GGA-PBEsol predicts that GdY5 (Amm2) has a magnetization M of 1.29 μB per atom.
Measurements on bulk MgO3Si (enstatite, Pbca) find a band gap of 8.8 eV (300 K, normal-incidence specular reflectance). HSE06@PBE predicts that the (10-11) surface plane of ilmenite-type MgO3Si (15.6 Å slab) has a computed E_g^dir of 5.162 eV.
GGA-PBE gives NbSe3TeW (P3m1, #156) (remark: doubtful) a DOS near E_F (about ±0.4 eV) of 0.449 states/eV per atom.
GGA-PBEsol predicts that the neutral point defect Vac_Al (site 3 of 3) in ordered Ga0.5Al1.5O3 (R3, #146) (40 atoms per supercell, pure elements as reference) (remark: doubtful) has a defect formation energy of 12.18 eV.